Formula & Case & Functional & Remark & Thermodynamically stable charge state across the entire band gap of Ge [e] \\
\hline
O interstitial near the GeO₂–Ge(001) interface & a-GeO₂ side, 5.2 Å from interface 1, nearest neighbors 1 Ge and 1 O (q = 0), 2 Ge (q = -2) & TASK & one site in one model; shallow levels aren't counted; the defect moves or rebonds away from this site; its depth differs with its charge & -2 \\